Calculated properties

| crystal | case | method | remark | RMS deviation of per-atom initial-state Ga 2p shifts from their mean [eV] |
|---|---|---|---|---|
| amorphous HfO2 on amorphous InGaZnO4 | mean line of the regular Ga atoms inside the amorphous InGaZnO4 in a stack | PBEsol on HSE06 geometries | one small model of the interface | 0.21 |
| pseudomorphic In0.5Ga0.5As on InP(001) | mean line of the regular Ga atoms inside the In0.5Ga0.5As in a stack | PBEsol on HSE06 geometries | one small model of the interface; the alloy is an ordered stand-in | 0.01 |
| Al0.5Ga0.5N grown pseudomorphically on GaN(0001) | mean line of the regular Ga atoms inside the GaN in a stack | PBEsol on HSE06 geometries | one small model of the interface; the alloy is an ordered stand-in | 0.04 |
| amorphous Al2O3 film on amorphous In3GaZn2O8 | mean line of the regular Ga atoms inside the amorphous In3GaZn2O8 in a stack | PBEsol on HSE06 geometries | one small model of the interface | 0.24 |